The (100) face of SnTiO₄ [Cmmm] (10.0 Å film) was studied in DFT (PBE), where its surface energy equals 1.03 J/m².
The (010) surface of HfZrSi2 [P21/m] (3.8 Å film) was studied in PW91 (remark: doubtful: it includes the strain energy of another functional's geometry), where its surface energy equals 1.93 J/m².
Within DFT-LDA, the (001) face of GaScO₃ [C2/m] (17.6 Å film) (remark: doubtful: it includes the strain energy of another functional's geometry) is found to have a surface energy of 1.75 J/m².
The (112̄0) face of PbSiGe₂ [P3m1] (4.2 Å film) was studied in DFT-LDA, where its surface energy equals 0.80 J/m².
The (0001) face of β-Si₃N₄ [P6₃/m] (7.3 Å film) was studied in non-SCC DFTB (tight binding), where its surface energy equals 1.63 J/m². When Si3N4 (phase not stated) is measured, the mean surface energy is 1.8 J/m² (clean powder).
The (100) face of Te₅Se [C2] (17.5 Å film) was studied in DFT-LDA (remark: doubtful: it includes the strain energy of another functional's geometry), where its surface energy equals 0.72 J/m².
The (010) face of NiCoB [Ima2] (7.4 Å film) was studied in DFT (PBEsol), where its surface energy equals 3.24 J/m².
The (112̄0) face of ordered In₀.₆Al₀.₄As [R3m] (8.4 Å film) was studied in PET-MAD-S 1.6 (machine-learned potential), where its surface energy equals 0.62 J/m².
Within PET-OMat-S (machine-learned potential), the (100) face of PbFCl-type ZrOS (14.4 Å film) is found to have a surface energy of 0.76 J/m².
The (010) face of NiTiGe [Pnma] (5.6 Å film) was studied in DFT (PBE) (remark: doubtful: it includes the strain energy of another functional's geometry), where its surface energy equals 2.23 J/m².
Within DFT (PBEsol), the (112̄0) face of ilmenite SnCdO₃ [R3̄] (5.5 Å film) is found to have a surface energy of 1.09 J/m².
The (010) surface of SrCaSi [Pnma] (4.9 Å film) was studied in r2SCAN meta-GGA (remark: doubtful: it includes the strain energy of another functional's geometry), where its surface energy equals 0.62 J/m².